DFT results

Q: What does LDA give for strontium replacing barium in rhombohedral Ba3W2O9 (R-3c, #167) (1 in 6)?
A: The cell parameter a is 9.968 Å, the unit-cell parameter c is 13.64 Å, the ⟨d⟩ from the doped site to its 12 NNs is 2.839 Å and the volume change per atom is -1.582 %.

Q: What does PBE give for Gd8O8Se3S (P-3m1)?
A: The ΔH_f is -3.1 eV atom⁻¹.

Q: What does LDA give for a 2D sheet of 1T-hafnium(IV) sulfide (P-3m1, #164) (4 layers)?
A: The conduction band minimum below the vacuum level is 5.6 eV.

Task: estimate the AM05 result for phosphorus replacing germanium (site 3 of 5) in monoclinic ordered Ge0.625Si0.375 (Cm, #8) (1 in 20) (remark: doubtful).
Answer: ΔE_sub 0.2 eV

Task: estimate the MACE-MPA-0 (machine-learned potential) result for Zn substituting for Al in AlSb (P3m1) (1 in 18).
Answer: ΔE_sub 0.2 eV

Task: estimate the PBEsol result for cubic Na3Ag5Se4 (P-43m, #215).
Answer: volume 22 Å³ per atom

Task: estimate the r2SCAN result for rhombohedral Pd3PtAl3Ge (R3, #146).
Answer: computed electronic band gap 0.0 eV

Task: estimate the PBEsol result for a 2D sheet of Al2In3GaTe2Se4.
Answer: hole conductivity effective mass (directional harmonic mean) 0.243 m₀ and mixing enthalpy ΔH_mix with respect to In5GaTe2Se4 and Al5GaTe2Se4 in the same 2D structure 2.290 meV atom⁻¹

Task: estimate the PET-OMat-S (machine-learned potential) result for tetragonal FePdPb4 (I422, #97).
Answer: ΔH_f 0.1 eV atom⁻¹

Q: What does PBE give for orthorhombic RuGeS (Pmn21, #31)?
A: The cell parameter a is 2.974 Å, the lattice constant b is 5.359 Å and the unit-cell parameter c is 6.086 Å.

Q: What does MACE-MPA-0 (machine-learned potential) give for a (110) slab of tetragonal FeRu (P4/mmm, #123) (9.1 Å film)?
A: The surface energy is 2.4 J m⁻².

Task: estimate the RPBE result for chlorine replacing sulfur in cubic palladium disulfide (1 in 16).
Answer: electronic density of states near the Fermi level (within about 0.4 eV) 0.595 states/eV per atom

Q: What does PBE give for tetragonal Al2Cd (I4/mmm, #139)?
A: The volume is 19 Å³ per atom.

Q: What does r2SCAN give for selenium replacing sulfur (4-fold site) in tetragonal disodium tetrasulfide (I-42d, #122) (1 in 16) (remark: doubtful: it includes the strain energy of another functional's geometry)?
A: The ΔE_sub is 0.1 eV.

Task: estimate the PBEsol result for the (100) surface of GeSi5 (Imm2) (7.8 Å film, hydrogen-capped).
Answer: conduction band minimum below the vacuum level 3.6 eV

Q: What does LDA (VWN) give for a (010) slab of orthorhombic titanium monosilicide (Cmmm, #65) (4.1 Å film) (remark: doubtful: it includes the strain energy of another functional's geometry)?
A: The surface energy is 1.4 J m⁻².